Simulation summary

Calculations on cyclo[C(CH2)CHCHCHCH] adsorbed on Ir(100) with rev-vdW-DF2 (remark: this method missed its lab check) yield an adsorption energy (negative if bound) of -4.34 eV and a formation energy (against CH4(g) and H2(g)) of 3.49 eV. Calculations on Co diffusion along the coincidence interface of Ir(111) with Ti-terminated TiN(111) (matched at 16:13 surface cells, rotated by 13.9°, TiN strained by 0.8% and 0.8%) with r2SCAN meta-GGA (remark: this method missed its lab check; an idealized interface) yield an activation energy including any defect formation (along [-101]) of 3.85 eV, an activation energy including any defect formation (along [1-21]) of 3.85 eV, an activation energy in the easiest direction minus the bulk's of -0.21 eV and an activation energy in the easiest direction minus the bulk's, plus the segregation energy of -0.32 eV. With DFT (PBEsol), we obtain for randomly distributed Ni vacancies in Ni3Al intermetallic (Pm-3m, No. 221) (5.8 per 100 lattice sites, i.e. 8% of the Ni sublattice, ferromagnetic initialization) a root-mean-square displacement of the atoms from their lattice sites of 0.05 Å and a largest principal strain against the perfect crystal at equal volume (in any cell, uncertain by up to 2 points) of 0.8 %. Calculations on an O atom (bonded to 1 Ga and 2 Zn at 1.85 to 1.91 Å) in amorphous oxide of Ga and Zn in the atomic ratio 1:2 (pristine structure from quench run 4) with r2SCAN meta-GGA (remark: such values missed their lab check; a learned potential made the glass) yield a quadrupole coupling C_Q of ¹⁷O of 4.87 MHz and a field-gradient asymmetry η of 0.26. Calculations on an O atom (bonded to 1 In, 1 Ga and 2 Zn; 3.17 Å from the defect) at an O vacancy holding one H (charge -1; as H on metal; the missing O was bonded to 2 In and 2 Zn; nearest metals Zn at 1.7 Å, Zn at 2.0 Å, In at 2.3 Å, In at 2.4 Å and Ga at 3.5 Å) in a-In–Ga–Zn–O with cation ratio In:Ga:Zn = 5:1:3 with LAK on r2SCAN geometries (remark: such values missed their lab check; a learned potential made the glass; it may ionize in a larger cell; metals trap two of the electrons, and in HSE06 such forms are almost never as stable as charge +1) yield a quadrupole coupling C_Q of ¹⁷O of -2.24 MHz. Calculations on Mn in an interstitial position (Mn_i) in alpha-N4Si3 with r2SCAN with HSE06 band edges (remark: a lower state may be missing; a further charge may be stable; a charge may not be stable; the carriers may be the host's own) yield a lowest stable charge of -4 e. With TASK, we obtain for the Si vacancy (V_Si) near the SiO2/4H-SiC(1-100) interface (interface 1, 5.5 Å deep in SiC (4H polytype), site with C coordination number 4) (remark: one site in one model; one charge is only metastable; the same calculation in HSE06 missed its lab check) a transition level above valence band of 4H-SiC (-3/-4) of 3.02 eV. With optB88-vdW//rev-vdW-DF2, we obtain for the EtCpH-forming step cyclo[C(CH2CH3)CH2CH2CHCH]* → EtCpH* + H* on Rh (100) (EtCpH: 1-ethylcyclopentadiene) (remark: the same calculation in rev-vdW-DF2 missed its lab check) an activation barrier from the adsorbed reactant of 0.27 eV. With LAK on r2SCAN geometries, we obtain for a Zn atom (bonded to 4 O; 2.81 Å from the defect) at an O vacancy holding two H (charge 0; as two H on metals; the missing O was bonded to 3 Ga; nearest metals Ga at 1.7 Å, Ga at 1.9 Å, Ga at 2.1 Å, Zn at 2.9 Å and Ga at 3.0 Å) in amorphous oxide of Ga and Zn in the atomic ratio 5:1 (remark: such values missed their lab check; a learned potential made the glass) a quadrupole coupling C_Q of ⁶⁷Zn of -17.9 MHz. With HSE06 hybrid DFT, we obtain for Al replacing Si neighboring Li in an interstitial position (Al_Si–Li_i) in alpha-quartz O2Si (charge +1, spin 1/2, about C1 symmetry, nucleus: O with 1 Si at 1.69 Å and 1 Al at 1.82 Å, with the most spin) (remark: HSE06, which gave the structure, may spread the hole too far) an isotropic ¹⁷O hyperfine coupling a of -47.3 MHz, an axial ¹⁷O hyperfine coupling b (A∥ = a + 2b) of -119 MHz, a quadrupole coupling eQVzz/h of ¹⁷O of -12.7 MHz, a field-gradient asymmetry η of 0.62, a net spin on the atom (in its Voronoi cell) of 0.771 electrons and a net s spin on the atom (in its PAW sphere) of 0.011 electrons. Calculations on an extra Co atom in amorphous SiOₓ with x = 1.75 (charge +2, Fermi level at mid-gap, mean over cells' lowest sites) with HSE06 on r2SCAN geometries (remark: not checked against measurements; the glass is a bond-switching model) yield a solution energy (against a free Co atom) of 0.70 eV. With r2SCAN meta-GGA, we obtain for interstitial V in Mo3Si (Pm-3n) a Bader charge of V of 0.47 e, a magnetic moment of V of 0 μB, a relaxation volume of 20.1 Å³, a shortest V-Mo distance of 2.23 Å and a shortest V-Si distance of 2.29 Å.